Sn6SbAs2Te3 (C2/m, #12) | r2SCAN+rVV10 | occupied Sb 5p band center relative to the Fermi level: -3.04 eV | number of 4s electrons per arsenic atom in filled states: 1.7 | occupied As 4s band center relative to the Fermi level: -10.80 eV | number of 4p electrons per arsenic atom in filled states: 3.6 | occupied As 4p band center relative to the Fermi level: -3.18 eV | number of 5s electrons per tellurium atom in filled states: 1.8
Ga4Bi3As (R3m, #160) | r2SCAN+rVV10 | occupied Bi 6p band center relative to the Fermi level: -3.03 eV | number of 4s electrons per arsenic atom in filled states: 1.5 | occupied As 4s band center relative to the Fermi level: -11.47 eV | number of 4p electrons per arsenic atom in filled states: 3.5 | occupied As 4p band center relative to the Fermi level: -3.58 eV
AgBi2GeTe4 (P2/m) | r2SCAN+rVV10 | occupied Te 5p band center relative to the Fermi level: -3.47 eV
CuMn4InSe8 (F-43m, #216) | r²SCAN | occupied Mn 3d band center relative to the Fermi level: -3.54 eV | number of 4p electrons per selenium atom in filled states: 4.7 | occupied Se 4p band center relative to the Fermi level: -3.26 eV
KCuPuBr6 (C2/c, #15) | r2SCAN+U+rVV10 | occupied Pu 5f band center relative to the Fermi level: -1.79 eV | number of 4p electrons per bromine atom in filled states: 5.4 | occupied Br 4p band center relative to the Fermi level: -2.59 eV
BaPdNpS3 (P21/m, #11) | r²SCAN | occupied Np 5f band center relative to the Fermi level: -1.02 eV | number of 3p electrons per sulfur atom in filled states: 4.8 | occupied S 3p band center relative to the Fermi level: -3.38 eV
GaSnS2 (I4/mcm, #140) | r²SCAN | occupied Sn 5p band center relative to the Fermi level: -4.34 eV | number of 3p electrons per sulfur atom in filled states: 4.5 | occupied S 3p band center relative to the Fermi level: -5.14 eV
Nb4SiTe4 (Pbam, #55) | r2SCAN+rVV10 | occupied Te 5p band center relative to the Fermi level: -2.65 eV
Bi5Se5S2 (C2/m) | r2SCAN+rVV10 | occupied S 3p band center relative to the Fermi level: -3.99 eV
La4GeAs2S (P2/m, #10) | r2SCAN+rVV10 | occupied S 3p band center relative to the Fermi level: -3.77 eV
SrGa2Sb2 (R-3m) | r2SCAN+rVV10 | occupied Sb 5p band center relative to the Fermi level: -3.14 eV
Zr4CSb2P (P-3m1, #164) | r²SCAN | occupied Sb 5p band center relative to the Fermi level: -2.82 eV | number of 3p electrons per phosphorus atom in filled states: 3.7 | occupied P 3p band center relative to the Fermi level: -4.11 eV